Computed values

LaNiCu4 [Cmmm] was studied in DFT-r2SCAN, where its volume equals 15.1 Å³ per atom. alpha-hafnium nitride iodide was studied in rev-vdW-DF2, where its magnetic moment equals 0.00 μB per atom. K2ZrO3 [Cmcm] was studied in r²SCAN+rVV10, where its formation energy equals -2.72 eV per atom. The (101) face of RhZrSi [Pnma, orthorhombic] was studied in PET-MAD, on a structure that it relaxed and DFT didn't, where its adsorption energy of COOH by a learned potential, which relaxed the structure equals -3.19 eV, its adsorption energy of HCOO by a learned potential, which relaxed the structure equals -4.04 eV and its adsorption energy of COOH less that of HCOO by a learned potential, which relaxed the structure equals 0.86 eV. Ga$_{3}$Pd$_{2}$Ce [P6/mmm, hexagonal] was studied in DFT-r2SCAN, where its calculated band gap equals 0.00 eV. Within r²SCAN+rVV10, sodium hexachlorostannate [P$\bar{3}$1m, trigonal] is found to have a calculated least direct gap of 2.94 eV. Pt3P2 [Ibam] was studied in DFT-r2SCAN, where its magnetic moment equals 0.00 μB per atom. LaCaSi$_{2}$ [Pmmn, orthorhombic] was studied in DFT-r2SCAN, where its formation energy equals -0.71 eV per atom. SrYPd2 [P4/mmm] was studied in DFT (LDA), where its density equals 7.40 g/cm³ and its states at Fermi level equals 0.52 per eV per atom. In$_{2}$Ge$_{3}$Te$_{3}$O$_{18}$ [P321, trigonal] was studied in NEVPT2, where its energy of Cr³⁺'s ⁴T2 band equals 1.40 eV and its energy of Cr³⁺'s ⁴T1(F) band equals 2.26 eV. lithium antimonate [R$\bar{3}$, rhombohedral] was studied in DFT-r2SCAN, where its mean surface energy of the equilibrium shape equals 0.49 J/m², its share of the equilibrium shape on its main form of face equals 63 %, its flatness of the equilibrium shape equals 5.5, its elongation of the equilibrium shape equals 1, its sphericity of the equilibrium shape equals 0.60 and its formation energy of a 5 nm particle equals -1.754 eV per atom. Within r²SCAN+D4, ZnBi$_{2}$O$_{4}$ [Pbcn, orthorhombic] is found to have a calculated band gap of 2.66 eV. NiPrBC [P4/nmm, tetragonal] was studied in DFT-r2SCAN, where its formation energy equals -0.42 eV per atom. Within rev-vdW-DF2, TiCaCl$_{6}$ [P312, trigonal] is found to have a magnetic moment of 0.00 μB per atom. Within DFT-r2SCAN, HgNd$_{8}$S$_{9}$F$_{8}$ [I4/mmm, tetragonal] is found to have a density of 6.24 g/cm³ and a states at Fermi level of 0.018 per eV per atom. Within DFT-r2SCAN, AuZr$_{3}$O [Cmcm, orthorhombic] is found to have a density of 9.24 g/cm³, an energy above competing phases of -11 meV/atom, a cohesive energy of 6.12 eV/atom and a states at Fermi level of 0.65 per eV per atom. RbAuI$_{4}$O$_{12}$ [C2, monoclinic] was studied in DFT-r2SCAN, where its formation energy equals -0.46 eV per atom. Within vdW-DF-cx, HoSe$_{3}$ [Cmcm, orthorhombic] is found to have a barrier to sliding of 3.30 meV/Å² and a barrier to sliding, at the harder gap if there are two of 3.30 meV/Å². The (201) surface of BaTm2NiO5 [P4/mbm] (no spin) was studied in DFT-r2SCAN, where its surface energy equals 1.70 J/m². The (110) face of SnHfRh$_{2}$ [Fm$\bar{3}$m, cubic] was studied in learned potential, on a structure that it relaxed and DFT didn't, where its adsorption energy of C by a learned potential, which relaxed the structure equals 2.04 eV. Within DFT-r2SCAN, Ni$_{26}$Co$_{5}$Si$_{12}$ [P321, trigonal] (remark: the magnetic order is undecided) is found to have a magnetic moment of 0.18 μB per atom. Within DFT-r2SCAN, the (110) surface of B4AsP3 [I-42m] is found to have a surface energy of 1.95 J/m². Be/Te co-doped AlAs (Be: 10^17.2 cm⁻³, Te: 10^19.1 cm⁻³, growth temperature: 900 °C, anion share: 0.1) was studied in VASP (PBEsol) (remark: an upper limit), where its log10 of the holes per cm³ equals 0.0000. Sn$_{5}$ZrS$_{12}$ [P2/m, monoclinic] was studied in HSE06+D3, where its density equals 4.53 g/cm³ and its energy above competing phases equals 25 meV/atom. The (311) face of HfSeS [F$\bar{4}$3m, cubic] was studied in r²SCAN+rVV10, where its surface energy equals 0.86 J/m². Within evGW0 from r²SCAN, Rh2O3 [R-3c] is found to have a least direct gap by evGW0 of 1.93 eV. As measured, Rh2O3 (III, Pbca) has a band gap of 1.2 eV. Within DFT-PBEsol, Pt/Co3/Pd1/Ag2 at −0.5% strain is found to have a strain energy of magnet and cap of 2.48 J/m². Zr2CBr2 [R-3m] was studied in rev-vdW-DF2, where its volume equals 20.0 Å³ per atom. (2/3 CH$_{3}$ + 1/3 CN)/Ge(111) (ε = +1%) was studied in DFT-HSE06, where its ionisation potential equals 5.57 eV. Rb3BiZrO6 [C2] was studied in r²SCAN+rVV10, where its formation energy equals -2.00 eV per atom. Within DFT-r2SCAN, BiCd2O2(PO4) [Pna21] (remark: without LO-TO splitting) is found to have a highest zone-center phonon of 1091 cm⁻¹. Cs2B9C2N7 [Amm2] was studied in DFT-r2SCAN, where its volume equals 15.4 Å³ per atom.